Calculated properties

IrMo2B2 (Pnnm), r2SCAN-optimized geometry with lattice parameters c < a < b by r²SCAN + Boltzmann transport with a constant relaxation time (remark: this method missed its lab check on Hall coefficients for a constant mean free path; the mean Hall coefficient's sign depends on the scattering that is assumed) → ordinary low-field Hall coefficient RH for B ∥ a at 295 K (negative for electrons) -2.80 ×10⁻¹⁰ m³/C, ordinary RH (B ∥ b, B → 0, 295 K) -5.54 ×10⁻¹⁰ m³/C, low-field ordinary RH (295 K, H ∥ c) 2.56 ×10⁻¹⁰ m³/C, orientationally averaged weak-field ordinary Hall coefficient at 295 K -1.93 ×10⁻¹⁰ m³/C
Ca2In (Pnma), r2SCAN structure, axes b < a < c by LAK + Boltzmann transport with a constant relaxation time (remark: the same calculation in r2SCAN missed its lab check on Hall coefficients for a constant mean free path) → ordinary low-field Hall coefficient RH for B ∥ a at 295 K (negative for electrons) -7.56 ×10⁻¹⁰ m³/C, ordinary RH (B ∥ b, B → 0, 295 K) -6.05 ×10⁻¹⁰ m³/C, low-field ordinary RH (295 K, H ∥ c) -8.73 ×10⁻¹⁰ m³/C, orientationally averaged weak-field ordinary Hall coefficient at 295 K -7.45 ×10⁻¹⁰ m³/C
HfRuP (P-62m), r2SCAN structure by r²SCAN+SOC + Boltzmann transport with a constant mean free path (remark: the same calculation in r2SCAN missed its lab check; a component's sign depends on the scattering that is assumed; so anisotropic that a polycrystal's value can lie far from the mean) → ordinary low-field Hall coefficient RH for B ∥ a at 295 K (negative for electrons) 0.319 ×10⁻¹⁰ m³/C, low-field ordinary RH (295 K, H ∥ c) 20.0 ×10⁻¹⁰ m³/C, orientationally averaged weak-field ordinary Hall coefficient at 295 K 6.88 ×10⁻¹⁰ m³/C
SnAgSc (P-62m), structure optimized with r2SCAN by r²SCAN+SOC + Boltzmann transport with a constant relaxation time (remark: the same calculation in r2SCAN missed its lab check on Hall coefficients for a constant mean free path; so anisotropic that a polycrystal's value can lie far from the mean) → ordinary low-field Hall coefficient RH for B ∥ a at 295 K (negative for electrons) -18.6 ×10⁻¹⁰ m³/C, low-field ordinary RH (295 K, H ∥ c) 61.2 ×10⁻¹⁰ m³/C, orientationally averaged weak-field ordinary Hall coefficient at 295 K 8.03 ×10⁻¹⁰ m³/C
Pd2PbBi (Cm), r2SCAN structure, axes c < a < b by PBEsol + Boltzmann transport with a constant mean free path (remark: the same calculation in r2SCAN missed its lab check; the mean Hall coefficient's sign depends on the scattering that is assumed) → orientationally averaged weak-field ordinary Hall coefficient at 295 K 0.150 ×10⁻¹⁰ m³/C
Ba3CrN3 (P63/m), r2SCAN structure by r²SCAN + Boltzmann transport with a constant relaxation time (remark: this method missed its lab check on Hall coefficients for a constant mean free path; the structure isn't fully relaxed; a component's sign depends on the scattering that is assumed; so anisotropic that a polycrystal's value can lie far from the mean; numerically unsure, as it hardly conducts in one direction) → ordinary low-field Hall coefficient RH for B ∥ a at 295 K (negative for electrons) 13.7 ×10⁻¹⁰ m³/C, low-field ordinary RH (295 K, H ∥ c) 547 ×10⁻¹⁰ m³/C, orientationally averaged weak-field ordinary Hall coefficient at 295 K 191 ×10⁻¹⁰ m³/C
Ba4Bi3 (I-43d), r2SCAN structure by LAK + Boltzmann transport with a constant mean free path (remark: the same calculation in r2SCAN missed its lab check; without dispersion, so weakly bound layers or chains may lie too far apart) → ordinary RH (295 K, B → 0) 14.8 ×10⁻¹⁰ m³/C
CsCl-type AlPd, structure optimized with r2SCAN by r²SCAN+SOC + Boltzmann transport with a constant mean free path (remark: the same calculation in r2SCAN missed its lab check) → ordinary RH (295 K, B → 0) 0.649 ×10⁻¹⁰ m³/C
TlMo6S8 (R-3), r2SCAN structure by PBEsol + Boltzmann transport with a constant mean free path (remark: the same calculation in r2SCAN missed its lab check) → ordinary low-field Hall coefficient RH for B ∥ a at 295 K (negative for electrons) -3.45 ×10⁻¹⁰ m³/C, low-field ordinary RH (295 K, H ∥ c) -3.85 ×10⁻¹⁰ m³/C, orientationally averaged weak-field ordinary Hall coefficient at 295 K -3.58 ×10⁻¹⁰ m³/C
PbMgCa (Pnma), after r2SCAN structural relaxation, unit cell with b < a < c by LAK + Boltzmann transport with a constant mean free path (remark: the same calculation in r2SCAN missed its lab check; its Fermi surface is small, so slight doping could change this greatly) → ordinary low-field Hall coefficient RH for B ∥ a at 295 K (negative for electrons) -30.0 ×10⁻¹⁰ m³/C, ordinary RH (B ∥ b, B → 0, 295 K) 7.68 ×10⁻¹⁰ m³/C, low-field ordinary RH (295 K, H ∥ c) 32.5 ×10⁻¹⁰ m³/C, orientationally averaged weak-field ordinary Hall coefficient at 295 K 3.37 ×10⁻¹⁰ m³/C
Pb3NiLu5 (P63/mcm), structure optimized with r2SCAN by LAK + Boltzmann transport with a constant relaxation time (remark: the same calculation in r2SCAN missed its lab check on Hall coefficients for a constant mean free path) → ordinary low-field Hall coefficient RH for B ∥ a at 295 K (negative for electrons) -3.81 ×10⁻¹⁰ m³/C, low-field ordinary RH (295 K, H ∥ c) -4.74 ×10⁻¹⁰ m³/C, orientationally averaged weak-field ordinary Hall coefficient at 295 K -4.12 ×10⁻¹⁰ m³/C
AuLi2Sb (F-43m), structure optimized with r2SCAN by LAK + Boltzmann transport with a constant mean free path (remark: the same calculation in r2SCAN missed its lab check; the lattice has imaginary phonons at 295 K in one or more functionals) → ordinary RH (295 K, B → 0) -47.1 ×10⁻¹⁰ m³/C